DFT results

PZT 50/50 [No. 44], +1.5% shear strain between [001] and [010] by r2SCAN meta-GGA -> mean distance to the nearest neighbour 2.047 Å, shortest distance from O to its first shell of neighbours 1.883 Å, longest distance from O to its first shell of neighbours 2.144 Å
InScSe3, sheet by DFT (PBEsol) -> mean distance to the nearest neighbour 2.656 Å, height between the outermost atoms 6.301 Å, lattice constant a 3.887 Å, lattice constant b 6.728 Å, mean distance from the Se site to its first shell of neighbours 2.749 Å
PdPt2NiSi4 [No. 6], +3% shear strain between [001] and [100] by r2SCAN meta-GGA -> mean distance to the nearest neighbour 2.356 Å, shortest distance from Pd to its first shell of neighbours 2.322 Å, longest distance from Pd to its first shell of neighbours 2.866 Å
Mo3SnSe8, nanosheet by PBE+D3(BJ) -> mean distance to the nearest neighbour 2.581 Å, height between the outermost atoms 10.33 Å, lattice constant a 3.336 Å, lattice constant b 5.931 Å, mean distance from the Se site to its first shell of neighbours 2.725 Å
BaSrPb2O6 [No. 44], +4.5% shear strain between [100] and [010] by DFT (PBEsol) -> mean distance to the nearest neighbour 2.250 Å, shortest distance from O to its first shell of neighbours 2.163 Å, longest distance from O to its first shell of neighbours 2.194 Å
HfSTe, sheet, +2.25% biaxial strain in its plane by DFT (PBE) -> mean distance to the nearest neighbour 2.705 Å, height between the outermost atoms 3.335 Å, shortest distance from Hf to its first shell of neighbours 2.581 Å, longest distance from Hf to its first shell of neighbours 2.581 Å
SrMgSeTe [No. 160], on the lattice of BaMgSeTe by DFT (PBE) -> mean distance to the nearest neighbour 3.071 Å, mean distance from the Sr site to its 6 nearest neighbours 3.303 Å
TaNO [No. 12], +1.6% uniaxial strain along [100], other dimensions held by DFT (PBEsol) -> mean distance to the nearest neighbour 1.954 Å, shortest distance from O to its first shell of neighbours 1.919 Å, longest distance from O to its first shell of neighbours 1.981 Å
SnGe6Si [No. 8], +3% biaxial strain in the (001) plane, other dimensions held by DFT (PBEsol) -> mean distance to the nearest neighbour 2.502 Å, shortest distance from Sn to its first shell of neighbours 2.586 Å, longest distance from Sn to its first shell of neighbours 2.667 Å
LuY2O4Cl [No. 123], on the lattice of SmY2O4Cl by DFT (PBE) -> mean distance to the nearest neighbour 2.376 Å, mean distance from the Lu site to its 8 nearest neighbours 2.384 Å
Sr2Cu3InO7 [No. 47], +2% uniaxial strain along [001], other dimensions held by DFT (PBE) -> mean distance to the nearest neighbour 2.061 Å, shortest distance from In to its first shell of neighbours 2.337 Å, longest distance from In to its first shell of neighbours 2.367 Å
Na4Au2SbAs [Amm2], +1.5% biaxial strain in the (100) plane, other dimensions held by DFT (PBE) -> mean distance to the nearest neighbour 2.854 Å, shortest distance from Au to its first shell of neighbours 2.532 Å, longest distance from Au to its first shell of neighbours 2.991 Å
Ti2CrPt [No. 225], on the lattice of Ti2MoPt by DFT (PBEsol) -> mean distance to the nearest neighbour 2.690 Å, mean distance from the Cr site to its 8 nearest neighbours 2.690 Å
BaSn3O4 [No. 8], on the lattice of PbSn3O4 by rev-vdW-DF2 -> mean distance to the nearest neighbour 2.187 Å, mean distance from the Ba site to its 4 nearest neighbours 2.545 Å
Pt2GeSi [No. 26], +3.38% shear strain between [001] and [100] by DFT (PBEsol) -> mean distance to the nearest neighbour 2.428 Å, shortest distance from Ge to its first shell of neighbours 2.480 Å, longest distance from Ge to its first shell of neighbours 2.969 Å
Hf2ZrNbS8 [No. 164], -3% biaxial strain in the (0001) plane, other dimensions held by PBE+D3(BJ) -> mean distance to the nearest neighbour 2.501 Å, shortest distance from Zr to its first shell of neighbours 2.517 Å, longest distance from Zr to its first shell of neighbours 2.517 Å
Re2SeS3, nanosheet by DFT-LDA -> mean distance to the nearest neighbour 2.388 Å, height between the outermost atoms 3.398 Å, lattice constant a 3.006 Å, lattice constant b 5.655 Å, mean distance from the Re site to its 6 nearest neighbours 2.418 Å
HfPtSe4 [P2/m], +2% biaxial strain in the (100) plane, other dimensions held by PBE+D3(BJ) -> mean distance to the nearest neighbour 2.584 Å, shortest distance from Se to its first shell of neighbours 2.557 Å, longest distance from Se to its first shell of neighbours 2.687 Å
Mg3ZnO4 [No. 12], +2.25% shear strain between [100] and [010] by DFT (PBEsol) -> mean distance to the nearest neighbour 2.089 Å, shortest distance from O to its first shell of neighbours 2.084 Å, longest distance from O to its first shell of neighbours 2.168 Å
W6Ag [No. 69], +1.6% biaxial strain in the (100) plane, other dimensions held by DFT (PBEsol) -> mean distance to the nearest neighbour 2.733 Å, shortest distance from Ag to its first shell of neighbours 2.751 Å, longest distance from Ag to its first shell of neighbours 3.326 Å
Li2IrIn [No. 216] by DFT (PBEsol) -> mean distance to the nearest neighbour 2.701 Å, lattice constant a 6.239 Å, mean distance from the In site to its 8 nearest neighbours 2.701 Å
LiCaAlAs2 [No. 47], on the lattice of LiCaAlP2 by DFT (PBE) -> mean distance to the nearest neighbour 2.563 Å, mean distance from the As site to its 4 nearest neighbours 2.467 Å
MgC12, nanosheet by DFT (PBEsol) -> mean distance to the nearest neighbour 1.603 Å, height between the outermost atoms 7.070 Å, lattice constant a 4.257 Å, mean distance from the Mg site to its 30 nearest neighbours 4.188 Å
EuPdPtAs2 [P4/nmm], +3% biaxial strain in the (001) plane, other dimensions held by DFT (PBE) -> mean distance to the nearest neighbour 2.727 Å, shortest distance from Pd to its first shell of neighbours 2.529 Å, longest distance from Pd to its first shell of neighbours 2.598 Å